DFT results

Within SevenNet-l3i5+D3(BJ) (machine-learned potential), monoclinic Mg$_7$S$_6$SeTeZn in Cm is found to have a formation energy of -1.3 eV/atom.
Within PBE, orthorhombic Co$_2$Ni$_4$P$_3$ in Amm2 is found to have a formation energy of -0.5 eV/atom.
Within PBEsol, orthorhombic TaW in Cmm2 is found to have a formation energy of -0.1 eV/atom.
Ge2Sc2Se5 in P-3m1 was studied in r2SCAN+rVV10, where its formation energy equals -1.1 eV/atom.
rhombohedral ordered Ga$_{0.75}$Al$_{0.25}$As in R3m was studied in LDA (remark: doubtful: it includes the strain energy of another functional's geometry), where its formation energy equals -0.4 eV/atom.
Within LDA, orthorhombic ordered W$_{0.5}$Mo$_{0.5}$O$_3$ in Amm2 (remark: doubtful: it includes the strain energy of another functional's geometry) is found to have a formation energy of -2.3 eV/atom.
In4Ga2As3Sb3 in C2 was studied in WC (remark: doubtful: it includes the strain energy of another functional's geometry), where its formation energy equals -0.1 eV/atom.
Within SevenNet-0 (machine-learned potential), monoclinic ordered Mg$_{0.2}$Zn$_{0.8}$O in Cm is found to have a formation energy of -1.7 eV/atom.
Within r2SCAN+rVV10, a sheet of NbSe2 in P63/mmc (1 layer) is found to have a formation energy of -0.9 eV/atom.
orthorhombic Si$_2$Zr in Fddd was studied in PBEsol (remark: doubtful: it includes the strain energy of another functional's geometry), where its formation energy equals -0.7 eV/atom. Experimentally, Si2Zr (C49, Cmcm) has a formation enthalpy of -151 kJ/mol (298 K).
hexagonal Ge$_2$IrMn in P6/mmm was studied in MACE-MPA-0 (machine-learned potential), where its formation energy equals -0.1 eV/atom.
rutile O$_2$V in P4$_2$/mnm was studied in PBEsol, where its formation energy equals -2.5 eV/atom. When it is measured, the formation enthalpy is -713 kJ/mol (tetragonal).
Within SevenNet-l3i5 (machine-learned potential), Al3Nb3N8 in Pm is found to have a formation energy of -1.0 eV/atom.
theta-Al$_2$O$_3$ in C2/m was studied in PBE (remark: doubtful: it includes the strain energy of another functional's geometry), where its formation energy equals -2.9 eV/atom. Experiment gives Al2O3 (corundum (α), R-3c) a formation enthalpy of -399.09 kcal/mol (298 K).
Within LDA, Ba4Zn3CdO4Se4 in Pm (remark: doubtful: it includes the strain energy of another functional's geometry) is found to have a formation energy of -1.7 eV/atom.
Within PET-OMat-S (machine-learned potential), tetragonal Ca$_2$Ni$_6$P$_5$ in I4/mmm is found to have a formation energy of -0.8 eV/atom.
A nanosheet of rhombohedral S$_2$Ta in R$\bar{3}$m (thickness 1 layer) was studied in MACE-MPA-0 (machine-learned potential) (remark: doubtful: it includes the strain energy of another functional's geometry), where its formation energy equals -1.0 eV/atom.
Within PBE, orthorhombic AsSb$_2$Y$_3$ in Immm is found to have a formation energy of -1.3 eV/atom.
Within PET-MAD-S 1.6 (machine-learned potential), a sheet of PtSSe in P21/m (1 layer) (remark: doubtful: it includes the strain energy of another functional's geometry) is found to have a formation energy of -0.4 eV/atom.
Within r²SCAN, cubic Ca$_6$GeN$_2$Si in Fm$\bar{3}$m is found to have a formation energy of -0.8 eV/atom.
Within LDA, monoclinic Al$_2$InN$_6$Sc$_3$ in Cm (remark: doubtful: it includes the strain energy of another functional's geometry) is found to have a formation energy of -1.6 eV/atom.
Within LDA, tetragonal CoNiSi$_4$ in P4/mmm (remark: doubtful: it includes the strain energy of another functional's geometry) is found to have a formation energy of -0.5 eV/atom.
Within r²SCAN, trigonal GeO$_8$Si$_2$Sn in P3 is found to have a formation energy of -2.3 eV/atom.
Within PET-OMat-S (machine-learned potential), tetragonal HfSb$_6$Sr in P4/mmm is found to have a formation energy of -0.2 eV/atom.